Q: What does r2SCAN give for Nb₂TaLiN₄ in Pmma?
A: The bulk modulus B is 276 GPa.

Q: What does r2SCAN+rVV10 give for Co₂BPSe₆ in P-1?
A: The formation energy from the elements is -0.3 eV/atom.

Q: What does r2SCAN give for Al₂Ru₃MnMo₂ in Pn-3m?
A: The shear modulus G is 99 GPa and the Young's modulus is 259 GPa.

Q: What does r2SCAN give for Nb₃TiBa₄O₁₂ in Im-3m?
A: The bulk modulus B is 182 GPa.

Q: What does r2SCAN+DMFT at 600 K with a fixed double counting give for β-AlCo (double counting: fixed, bands: r2scan, kelvin: 600)?
A: The DMFT magnetic-ion character of the band-edge states (lesser of the two edge values, 0 if there is no gap or a broad band defines it) is 0.00 %.

Task: estimate the r2SCAN result for AuRh₅C₄ in P3.
Answer: mean atomic volume 13 Å³/atom

Q: What does r2SCAN+rVV10 give for Bi₃PtSr₃Fr₅ in Pmn2₁?
A: The net magnetization is 0.0 Bohr magnetons per atom.

Task: estimate the r2SCAN result for Au₂Pd in Immm.
Answer: mean atomic volume 17 Å³/atom

Task: estimate the r2SCAN result for ZrSc₃O₆ in P2₁/m.
Answer: net magnetization 0.0 Bohr magnetons per atom

Q: What does OFR2 give for alpha-FeSi₂?
A: The mass per unit volume is 5.07 g/cm3 and the density of states at the Fermi level is 0.36 per eV per atom.
In the lab, it shows a density of 4.75 g/cm³ (tetragonal).

Task: estimate the r2SCAN+rVV10 result for the (111) facet of HfBaSe₃ in Pnma.
Answer: surface energy γ 0.7 J m-2

Q: What does r2SCAN+rVV10 give for Cr₂Ni₂Se₅ in C2/m?
A: The mean atomic volume is 18 Å³/atom.